Calculations on HfAuIn (Cmcm) with GGA-PBEsol yield an average DOS within approximately ±0.4 eV of the Fermi level of 0.381 states/eV per atom.
With HSE, we obtain for a Sb-on-vanadium substitution in corundum-type vanadium sesquioxide (1 in every 16 substituted) an average DOS within approximately ±0.4 eV of the Fermi level of 0.024 states/eV per atom, a spin polarization P close to the Fermi level of 98.77 %, a net spin magnetisation per cell of 30 μB and a highest spin moment of any atom of 1.705 μB.
Calculations on an Ag-on-Mn substitution in rock salt manganese mononitride (1 in every 16 substituted) with HSEsol (remark: not the ground state) yield an average DOS within approximately ±0.4 eV of the Fermi level of 0.201 states/eV per atom, a spin polarization P close to the Fermi level of 92.52 %, a net spin magnetisation per cell of 58 μB and a highest spin moment of any atom of 3.816 μB.
Calculations on a Li-on-vanadium substitution in L10 VIr (1 in every 16 substituted) with GGA-PBEsol (remark: doubtful: the average over energy may be far from the value at the Fermi level itself, and can even change the other way) yield an average DOS within approximately ±0.4 eV of the Fermi level of 1.048 states/eV per atom.
With r²SCAN, we obtain for a neutral Ti vacancy in TiNbAlN (P-6m2) (supercell size: 32 atoms) an average DOS within approximately ±0.4 eV of the Fermi level of 0.429 states/eV per atom.
With r²SCAN, we obtain for a neutral S vacancy (site 1 of 3) in Ba3Nb2S7 (I4/mmm) (supercell size: 24 atoms) (remark: doubtful: the average over energy may be far from the value at the Fermi level itself, and can even change the other way) an average DOS within approximately ±0.4 eV of the Fermi level of 0.466 states/eV per atom.
With r²SCAN, we obtain for a neutral Mg vacancy in MgRh4Al3 (P4/mmm) (32-atom cell) an average DOS within approximately ±0.4 eV of the Fermi level of 0.255 states/eV per atom.
Calculations on HfNbZn2 (P4/mmm) with r²SCAN yield an average DOS within approximately ±0.4 eV of the Fermi level of 0.566 states/eV per atom.